Computed values

Task: estimate the r2SCAN shifted to the HSE06 gap result for Sr2CdO2Cl2 [C2/m].
Answer: refractive index along c* at a wavelength of 589 nm 1.82, refractive index nb at 589 nm 1.83 and a-axis refractive index at 589 nm 1.84

Task: estimate the r2SCAN+rVV10 shifted to the HSE06 gap result for KRhTe2 [P-3m1].
Answer: computed onset–gap separation (E_onset − E_gap) 0.58 eV, photon energy hν at the 10 per micron onset of direct absorption 1.73 eV, direct-transition absorption coefficient α(589 nm) 61 per μm and ideal solar conversion efficiency of a 0.5 micron thick PV cell without phonon-assisted absorption 16.5 %